Simulation summary

With vdW-DF-C09, we obtain for MgCd3S4 [Pm] (remark: doubtful: it includes the strain energy of another functional's geometry) an enthalpy of formation of -0.99 eV/atom.
With revPBE, we obtain for KY3S3TeSe [P-6] (remark: doubtful: it includes the strain energy of another functional's geometry) an enthalpy of formation of -1.39 eV/atom.
Calculations on HfVSn2S8 [C2/m] with DFT (PBEsol) yield an enthalpy of formation of -0.76 eV/atom.
With revTPSS, we obtain for Fe2Co3Cu3 [P-4m2] (remark: doubtful: it includes the strain energy of another functional's geometry) an enthalpy of formation of 0.10 eV/atom.
Calculations on LiRuCd2 [Fm-3m] with DFT-LDA yield an enthalpy of formation of 0.07 eV/atom.
Calculations on wurtzite CdS [P63mc] with DFT (PBE) yield an enthalpy of formation of -0.64 eV/atom. Experimentally, it has a formation enthalpy of -161.92 kJ/mol (298 K).
With LAK, we obtain for GeBi2S2Te2 [Cm] (remark: doubtful: it includes the strain energy of another functional's geometry) an enthalpy of formation of -0.10 eV/atom.
Calculations on Nb2AsP [Imm2] with PET-MAD-S 1.6 (machine-learned potential) yield an enthalpy of formation of -0.94 eV/atom.
With DFT (r2SCAN), we obtain for CdZnSn2O6 [R3] an enthalpy of formation of -1.70 eV/atom.
Calculations on PdNiSi [F-43m] with PET-OMat-S (machine-learned potential) yield an enthalpy of formation of -0.17 eV/atom.
Calculations on CaZn5 [P6/mmm] with DFT-LDA yield an enthalpy of formation of -0.25 eV/atom. Experiment gives it a formation enthalpy of -138.1 kJ/mol (ξ).
With DFT (PBE), we obtain for Ruddlesden-Popper Sr2SnO4 [I4/mmm] (remark: doubtful: it includes the strain energy of another functional's geometry) an enthalpy of formation of -2.39 eV/atom.
Calculations on Fe2CoNi [Fm-3m] with SevenNet-l3i5 (machine-learned potential) yield an enthalpy of formation of -0.07 eV/atom.
With DFT (r2SCAN), we obtain for MgAg6P4 [P-6m2] (remark: doubtful: it includes the strain energy of another functional's geometry) an enthalpy of formation of 0.16 eV/atom.
Calculations on HfNbFe4 [F-43m] with DFT (PBEsol) (remark: doubtful: it includes the strain energy of another functional's geometry) yield an enthalpy of formation of -0.26 eV/atom.
Calculations on Cs2CaH2Cl2 [P4/mmm] with DFT-LDA yield an enthalpy of formation of -1.42 eV/atom.